First-principles data

1. MgNiIn5 in P4/mmm: DFT (r2SCAN) resistivity–mean free path product along the worst axis 10.6 ×10⁻¹⁶ Ω m²
2. lanthanum palladium platinum silicide LaPdPtSi$_{2}$ in No. 129: DFT (r2SCAN) resistivity–mean free path product along the worst axis 40.4 ×10⁻¹⁶ Ω m²
3. CaPd$_{2}$Au$_{10}$ intermetallic in No. 69: DFT (r2SCAN) resistivity–mean free path product along the worst axis 19.2 ×10⁻¹⁶ Ω m²
4. Ni$_{3}$Cu intermetallic in No. 65: DFT (r2SCAN) resistivity–mean free path product along the worst axis 6.98 ×10⁻¹⁶ Ω m², transport spin polarization 36 %
5. Sc$_{2}$HfPd$_{3}$ intermetallic in No. 65: DFT (r2SCAN) resistivity–mean free path product along the worst axis 11.8 ×10⁻¹⁶ Ω m²
6. Sc$_{5}$Si$_{2}$Bi$_{2}$ in No. 64: DFT (r2SCAN) resistivity–mean free path product along the worst axis 95.6 ×10⁻¹⁶ Ω m²
7. Mn$_{3}$Zn$_{7}$ intermetallic in No. 12: DFT (r2SCAN) resistivity–mean free path product along the worst axis 13.5 ×10⁻¹⁶ Ω m², transport spin polarization 66 %
8. VCu$_{2}$ intermetallic in No. 191: DFT (r2SCAN) resistivity–mean free path product along the worst axis 41.6 ×10⁻¹⁶ Ω m²
9. ruthenium silicide Ru$_{5}$Si$_{3}$ in No. 193: DFT (r2SCAN) resistivity–mean free path product along the worst axis 40.5 ×10⁻¹⁶ Ω m²
10. platinum diantimonide in No. 58: DFT (r2SCAN) resistivity–mean free path product along the worst axis 56.5 ×10⁻¹⁶ Ω m²
11. Sc3NiIr in Pmmn: DFT (r2SCAN) resistivity–mean free path product along the worst axis 19.8 ×10⁻¹⁶ Ω m²
12. YAu$_{6}$Sn intermetallic in No. 12: DFT (r2SCAN) resistivity–mean free path product along the worst axis 27.3 ×10⁻¹⁶ Ω m²